DFT results

| formula | space group | system | theory | Ir isomer shift δ (vs. Ir metal) [mm/s] |
|---|---|---|---|---|
| Ca-Ir-Zn-Sn compound CaIrZnSn | C2/m | 193Ir Mössbauer effect | r²SCAN | 0.33 |
| Mg-Ta-Ir compound Mg₃TaIr₄ | P4/mmm | 193Ir Mössbauer effect | r²SCAN | 0.20 |
| CaZrIr | P4/nmm | 193Ir Mössbauer spectrum | r²SCAN | 2.70 |
| La-Ir-Pt compound La₃IrPt | C2/m | 193Ir Mössbauer effect | r²SCAN | 3.45 |
| Na₄IrO₅ (sodium iridium oxide) | P1̄ | 193Ir Mössbauer effect | r²SCAN | 0.79 |
| Ti-Ni-Ir compound Ti₂Ni₉Ir | C2/m | 193Ir Mössbauer effect | r²SCAN | 1.23 |
| SrIrGaAl3 | Pmma | 193Ir Mössbauer spectrum | r²SCAN | 0.77 |
| Ni-Ir compound NiIr | Pnma | 193Ir Mössbauer effect | r²SCAN | 0.64 |
| Nb6Ru5Ir | Cm | 193Ir Mössbauer spectrum | r²SCAN | 1.40 |
| Cs₂LiIrBr₆ (cesium lithium iridium bromide) | P3̄m1 | 193Ir Mössbauer effect | r2SCAN+rVV10 | -2.04 |
| BaCa₂IrO₅ (barium calcium iridium oxide) | Immm | 193Ir Mössbauer effect | r²SCAN | -0.91 |
| La₂Ni₃IrGe₄ (lanthanum nickel iridium germanide) | P4̄m2 | 193Ir Mössbauer effect | r²SCAN | 0.06 |